First-principles data

According to r2SCAN, Al3CuNi2Y3 (P-62m, No. 189) has a calculated band-gap energy of 0.00 eV.

According to r2SCAN, RbClF2 (R-3m, No. 166) has a calculated band-gap energy of 3.92 eV.

According to r2SCAN+D4, BiLaCs2S4 (P2/m, No. 10) (keeping the Cs2LaBiSe4 lattice) has a mean clamped-ion dielectric constant of 5.310 and a mean long-wavelength refractive index of 2.304.

At the LDA level, Pt8IrMo (P4/m, No. 83) (remark: doubtful: it includes the strain energy of another functional's geometry) shows a ΔE_f of -0.14 eV atom⁻¹.